Simulation summary

DFT (PBEsol) run on W2N [I41/amd], randomly placed C atoms on N sites, 3.1 per 100 lattice sites, or 9% of the N sites finished: closest C···C contact = 2.95 Å, shortest C–N distance = 2.88 Å, shortest C–W distance = 2.09 Å, closest N···N contact = 2.80 Å, shortest N–W distance = 2.09 Å, closest W···W contact = 2.69 Å
DFT (PBEsol) run on Cu [Fm-3m], randomly placed interstitial C atoms, 12.0 per 100 lattice sites finished: closest C···C contact = 2.50 Å, shortest C–Cu distance = 1.86 Å, closest Cu···Cu contact = 2.42 Å
DFT (PBEsol) run on amorphous phase of Rh65C35, formed by rapid cooling of the melt (remark: some light atoms bonded to each other; a learned potential made the glass) finished: smallest distance between two carbon atoms = 1.40 Å, shortest C–Rh distance = 1.88 Å, smallest distance between two rhodium atoms = 2.49 Å
DFT (PBEsol) run on NiSi [Pnma], randomly distributed substitutional C on Si sites, 12.0 defects per 100 lattice sites, i.e. 24% of the Si sublattice (remark: many defects may have changed form on relaxing; not fully relaxed) finished: closest C···C contact = 2.77 Å, shortest C–Si distance = 1.91 Å, shortest C–Ni distance = 1.82 Å, closest Si···Si contact = 2.41 Å, shortest Si–Ni distance = 2.16 Å, closest Ni···Ni contact = 2.35 Å
DFT (PBEsol) run on RuAl [Pm-3m], C atoms randomly occupying interstitial sites, concentration of 6.1 per 100 host sites finished: closest C···C contact = 3.07 Å, shortest C–Al distance = 1.89 Å, shortest C–Ru distance = 1.94 Å, closest Al···Al contact = 2.39 Å, shortest Al–Ru distance = 2.39 Å, closest Ru···Ru contact = 2.81 Å